revTPSS predicts that titanium orthosilicate (space group Cmmm) has a volume of 9 Å³ per atom. PBEsol+SOC predicts that SrCa₂LaNi (space group P4/mmm) ((100) biaxial strain, ε = -2.25%) has a density of states within about 0.2 eV of the Fermi level of 0.812 states/eV per atom. DFT (LDA) gives AuAlTe₂ (space group I4̄2d) an energy of formation of -0.3 eV per atom. DFT-PBEsol predicts that ordered W₀.₅Mo₀.₅Pt (space group Pmmm) has a transverse speed of sound in a polycrystal of 2.954 km/s and an elastic Debye temperature of 397.4 K. DFT-HSE06 gives Ti2PdNi3Al2 (space group P-4m2) (+4.5% shear strain between [001] and [100]) a density of states within about 0.2 eV of the Fermi level of 0.499 states/eV per atom, an energy relative to the unstrained cell of 4.222 meV/atom and a shear stress of 3.168 GPa. DFT-PBEsol predicts that Fr₂AgGaF₆ (space group Fm3̄m) ((111) biaxial strain, ε = +0.75%) has a computed smallest direct gap of 2.499 eV. DFT (LDA) predicts that TiCuAl₂ (space group P4/mmm) (in the unit cell of ScCuAl₂) (remark: without LO-TO splitting) has a top optical phonon of 328 cm⁻¹. PET-MAD-S 1.6 (machine-learned potential) predicts that CdInPSe (space group R3m) has a shear modulus (Hill average) of 22.67 GPa, a Young's modulus (Hill average) of 60.04 GPa, an elastic constant C11 of 92.65 GPa, an elastic constant C12 of 41.02 GPa, an elastic constant C13 of 35.16 GPa and an elastic constant C33 of 104.4 GPa.